Calculated properties

Compound & System & Theory & Remark & Result \\
\hline
vacuum-separated HfO$_{2}$ (001) slab containing 2 cation planes and constructed from the non-centrosymmetric orthorhombic structure (space group Pca2_1) & polar axis [001], (1×2) surface cell of 52 Å², 1 O²⁻ per cell transferred from the P− to the P+ surface, signs refer to the as-cut polarization & r2SCAN+rVV10 & not checked against measurements; the film left that phase as it relaxed, and what it became depends on the search & avg. bond length (cation layer no. 1 from the +P surface) 2.044 angstrom; avg. bond length (cation layer no. 2 from the +P surface) 2.044 angstrom \\
isolated slab with 6 metal-atom layers built from bulk antipolar Pbca ZrO$_{2}$ in the (001) orientation & indexed using lattice parameters 10.1, 5.3 and 5.1 Å, applied biaxial strain of -1.5%, nothing adsorbed & r2SCAN+rVV10 & not checked against measurements & layer-averaged bond length for cation layer 1 (layer 1 outermost, both faces averaged) 2.063 angstrom; layer-averaged bond length for cation layer 2 (layer 1 outermost, both faces averaged) 2.136 angstrom; layer-averaged bond length for cation layer 3 (layer 1 outermost, both faces averaged) 2.137 angstrom \\
freestanding Hf$_{0.5}$Zr$_{0.5}$O$_{2}$ membrane with (001) faces and 6 cation layers, derived from the tetragonal P42/nmc polymorph & indexing cell: 3.6 × 3.6 × 5.2 Å, cation order: alternating Hf/Zr planes, HCl coverage: 1 per 26 Å² cell on each face & r2SCAN+rVV10 & not checked against measurements; the film left that phase as it relaxed, and what it became depends on the search & layer-averaged bond length for cation layer 1 (layer 1 outermost, both faces averaged) 2.100 angstrom; layer-averaged bond length for cation layer 2 (layer 1 outermost, both faces averaged) 2.115 angstrom; layer-averaged bond length for cation layer 3 (layer 1 outermost, both faces averaged) 2.116 angstrom \\